[r2SCAN] PtCu4Au5 (space group P4/mmm): bulk modulus = 168 GPa
[r2SCAN] Rh3Ir4 (space group I4/mmm): bulk modulus = 335 GPa
[r2SCAN] Ca5Al4 (space group C2/m): bulk modulus = 34 GPa
[r2SCAN] Ti5MoPt2 (space group I4/mmm): bulk modulus = 171 GPa
[r2SCAN] Nb6RhIr (space group Pm-3): bulk modulus = 223 GPa
[r2SCAN] Sc2InC (space group R-3m): bulk modulus = 89 GPa
[r2SCAN] Pd2CuAu (space group P4/mmm): bulk modulus = 170 GPa
[r2SCAN+rVV10] C4H18B12 (space group C2/c): bulk modulus = 9 GPa
[r2SCAN] NaLaP4O12 (space group P21/c): bulk modulus = 47 GPa
[r2SCAN] Ti3AuAl2 (space group Cmmm): bulk modulus = 128 GPa
[r2SCAN] Co2NiCu (space group R3m): bulk modulus = 203 GPa
[r2SCAN+rVV10] C8H18Si2 (space group P21/c): bulk modulus = 9 GPa
[r2SCAN] AuCrSe4 (space group P2/m): bulk modulus = 44 GPa
[r2SCAN+rVV10] NbSeS (space group R3m): bulk modulus = 48 GPa
[r2SCAN+rVV10] Gd2GeI2 (space group P-3m1): bulk modulus = 27 GPa
[r2SCAN] ScMgRhCu (space group F-43m): bulk modulus = 110 GPa
[r2SCAN] Sc2Co3Si (space group P63/mmc): bulk modulus = 137 GPa
[r2SCAN] YIr4Sn6 (space group I-42m): bulk modulus = 137 GPa
[r2SCAN] CoPt6Cu (space group P4/mmm): bulk modulus = 244 GPa
[r2SCAN+rVV10] La2YFeBi (space group P4/mmm): bulk modulus = 58 GPa
[r2SCAN] ZrNiAuAl (space group P63mc): bulk modulus = 157 GPa
[r2SCAN+rVV10] H2SO4 (space group C2/c): bulk modulus = 19 GPa
[r2SCAN+U] CuMn2F9 (space group P-3m1): bulk modulus = 110 GPa
[r2SCAN] BaMg2Ge2 (space group I4/mmm): bulk modulus = 48 GPa